| formula | space group | theory | remark | calculated offset of the absorption onset above the band gap [eV] | energy at which direct absorption first reaches 10 per micrometre [eV] | direct contribution to the absorption coefficient at 589 nm [per μm] | ideal PCE at 0.5 μm absorber thickness (direct transitions only) [%] |
|---|---|---|---|---|---|---|---|
| orthorhombic ZrHI3 | No. 46 | r2SCAN+rVV10 shifted to the HSE06 gap | - | 0.09 | 2.98 | 0.00 | 6.6 |
| monoclinic La2YIn3Te6 | No. 12 | r2SCAN+rVV10 shifted to the HSE06 gap | - | 1.35 | 2.42 | 5.6 | 3.3 |
| monoclinic AsSe2 | No. 12 | r2SCAN+rVV10 shifted to the HSE06 gap | - | 0.08 | 1.64 | 37 | 29.9 |
| tetragonal Sr6N2Po3 | No. 139 | r2SCAN+rVV10 shifted to the HSE06 gap | - | 0.19 | 2.88 | 7.4 | 28.3 |
| CsPbI2F | P4/mmm | r2SCAN shifted to the HSE06 gap + spin-orbit coupling | - | 0.07 | 2.40 | 5.9 | 30.0 |
| monoclinic zinc manganite | No. 8 | r2SCAN+U shifted to the HSE06 gap | - | 0.32 | 3.03 | 0.00 | 13.1 |
| monoclinic LaLu3S6 | No. 11 | r2SCAN shifted to the HSE06 gap | - | 0.76 | 3.73 | 0.035 | 8.7 |
| α-gallium germanium telluride | - | r2SCAN+rVV10 shifted to the HSE06 gap | - | 0.75 | 2.52 | 6.2 | 17.1 |
| monoclinic CeSnBr6 | No. 12 | r2SCAN+rVV10 shifted to the HSE06 gap | - | 0.41 | 1.77 | 32 | 20.2 |
| monoclinic RuAs4 | No. 14 | r2SCAN shifted to the HSE06 gap | - | 0.23 | 1.62 | 28 | 20.8 |
| 12R-PbI2 | R-3m | r2SCAN shifted to the HSE06 gap + spin-orbit coupling | - | 0.05 | 2.69 | 0.92 | 19.6 |
| orthorhombic Tl5Nb2S4Cl9 | No. 71 | r2SCAN+rVV10 shifted to the HSE06 gap | - | 0.57 | 3.32 | 0.00 | 4.0 |
| Ra2Ag5CmS6 | C2/m | r2SCAN shifted to the HSE06 gap | - | 0.23 | 3.21 | 0.00 | 13.2 |
| rhombohedral Ba3CeTiS6 | No. 167 | r2SCAN+rVV10 shifted to the HSE06 gap | - | 0.10 | 2.13 | 5.7 | 16.2 |
| tetragonal SrCaSi2P4 | No. 82 | r2SCAN shifted to the HSE06 gap | - | 0.76 | 3.00 | 0.00 | 7.1 |
| LaAlTe2 | Pm | r2SCAN+rVV10 shifted to the HSE06 gap | - | 0.27 | 1.39 | 39 | 18.0 |
| YPuO4 | P4/mmm | r2SCAN shifted to the HSE06 gap | - | 0.40 | 2.11 | 9.9 | 19.1 |
| tetragonal silicon diselenide | No. 140 | r2SCAN+rVV10 shifted to the HSE06 gap | - | 1.21 | 4.03 | 0.00 | 0.7 |
| triclinic K2VSe2S | No. 2 | r2SCAN+rVV10 shifted to the HSE06 gap | - | 0.12 | 2.76 | 0.00 | 15.6 |
| rhombohedral Li4Pm3TmTe8 | No. 166 | r2SCAN+rVV10 shifted to the HSE06 gap | 4f levels left out | 1.20 | 2.67 | 0.22 | 9.3 |
| Ba2ZnSbP | P21/m | r2SCAN+rVV10 shifted to the HSE06 gap | - | 0.46 | 1.77 | 23 | 20.2 |
| ZrSnTe3 | Pnma | r2SCAN+rVV10 shifted to the HSE06 gap | - | 0.05 | 1.17 | 36 | 19.0 |
| trigonal AgZnF6 | No. 163 | r2SCAN shifted to the HSE06 gap | - | 0.11 | 1.76 | 17 | 27.1 |
| rhombohedral Ca3SeF3 | No. 148 | r2SCAN shifted to the HSE06 gap | - | 0.30 | 1.89 | 27 | 20.3 |